First-principles data

diamond cubic silicon, vacancy-nitrogen pair (Va_Si–N_Si), lowest-energy configuration for each charge state by DD-r2SCAN -> relaxation volume for q = +1, EF at the VBM -28.0 Å^3, relaxation volume for q = +1, EF at the CBM -30.7 Å^3, dΔE_f/dε for (001) in-plane biaxial strain (positive in tension), q = +1, εF = 0 at the VBM 219 meV/%, strain derivative of the defect formation energy for uniaxial stress along [110] (tensile strain positive), charge state +1, EF at the VBM, minimum over defect orientations 3 meV/%, upper limit over orientations of the formation energy vs. tensile strain slope, uniaxial stress along [110], charge +1, Fermi energy at the valence band edge 201 meV/%
gas-phase reaction Rh(EtCp)(chd) → Rh(cyclo[CH2CHCHCHCHCH]) + EtCpH, EtCpH: 1-ethylcyclopentadiene, chd: 1,3-cyclohexadiene by RPBE//PBE0-D3(BJ) (remark: the same calculation in ωB97M-V missed its lab check on main-group barriers; the saddle lies below the separated products) -> ΔH‡(298 K), single step 248.1 kJ/mol
gaseous NiO2, name: nickel dioxide by r2SCAN-D4//ωB97X-D3(BJ) (remark: the triplet is spin-contaminated, so the true gap may differ much; a ground state's spin is unsure) -> electronic energy difference (triplet minus quintet) -0.21 eV
low-density amorphous InGaZnO4 (5.53 g/cm³), In atom (with a share of the trapped electrons; neighbours O at 2.15, 2.15, 2.27 and 2.45 Å; nearest metal In at 2.97 Å; 3.25 Å from the defect) at interstitial H (charge -1; as a hydroxyl; nearest metals Ga at 2.4 Å, In at 2.6 Å, In at 2.7 Å, Ga at 2.7 Å and Ga at 2.9 Å) by HSE06 ΔSCF on r2SCAN geometries (remark: not checked against measurements; a learned potential made the glass; metals trap two of the electrons, and in HSE06 such forms are almost never as stable as charge +1; without the cell's charged background, about 0.2 eV higher per unit of positive charge) -> ΔEB(In 3d) with respect to the pristine-film In average -0.65 eV
Mo(NMe2)4 adsorbed on bare Cu(111), coverage 0.67 per nm², intact by vdW-DF2 -> shortest Mo_ads–Cu_surf bond distance 2.94 angstrom
CH3_ad on the CoSi(100) facet terminated by both Co and Si and already bearing O adatoms at an areal density of 7.7 nm⁻², supercell area of 1.17 nm² by rev-vdW-DF2 (remark: the surface itself rearranges; the layer rearranges into a lower form than its reference; the layer has a lower arrangement that the search missed) -> smallest bond length between C of the adsorbate and Si of the surface 1.89 angstrom, smallest bond length between C of the adsorbate and Co of the surface 2.34 angstrom, largest C-H bond length inside the adsorbate 1.14 angstrom
intermediate in the aqueous cleavage of the Si-O bond of Si(OH)3-OSn(OH)3 (a cluster model of a silicate of Sn) by HF, 3 further explicit waters, etchant at 1 mol/L, associative path; at this point: adduct by B3LYP-D4/C-PCM -> Si(central)–O(leaving) bond length 1.814 angstrom, d(Si–F) of the new bond 1.711 angstrom, entering group–reaction centre–leaving group bond angle 179 deg
amorphous SiO2 with 4.1×10¹⁴ OH/cm², reaction O-[C3H9Si]* + MoF6 → O-MoF5* + [C3H9Si]F at a full inhibitor layer of (dimethylamino)trimethylsilane (bound by SiMe3(NMe2) + H* → SiC3H9* + C2H7N; 2.8 per nm²), cell footprint 1.45 nm², gas pressure set to 10 Pa by transition-state theory on r2SCAN+rVV10 (remark: not checked against measurements; one patch of a glass that a learned potential made; the slab has a lower form; with estimated vibrations) -> Arrhenius activation energy for reaction from the adsorbed state (400 °C) 1.72 eV, log10 of the forward prefactor in s⁻¹ at 400 °C, with the adsorbed state as the initial state 12.4, decadic logarithm of the rate coefficient in s⁻¹ for reaction out of the adsorbed state at 400 °C -0.5, lg(k_rev/s⁻¹), T = 400 °C -0.9, log10 of the probability of reaction per gas-surface collision at 400 °C -14.2